Formula & Space group & System & Theory & Strain energy [meV per atom] & τ_shear [GPa] \\
\hline
willemite-II Si3N4 & I-43d & +2.25% shear strain between [001] and [110] & LDA & 3.274 & 4.928 \\